{"formula": "triclinic La2Si2O7 (lanthanum disilicate)", "sg": "P1", "xc": "DFT-r2SCAN", "G [GPa]": 55.0, "elastic modulus (E) [GPa]": 144, "negative ratio of transverse to axial strain": 0.31, "theoretical density [g/cm³]": 5.03, "hydrostatic bulk modulus [GPa]": 126, "A_U": 0.43, "experiment": "La2Si2O7 (type G (pseudo-orthorhombic, P21/n), P21/c): density = 4.71 g/cm³ (powder, X-ray density)"}
{"formula": "triclinic C14H4S12", "sg": "P-1", "xc": "DFT-HSE06", "calculated direct gap E_g^dir [eV]": 2.02, "calculated band gap with SOC [eV]": 1.98}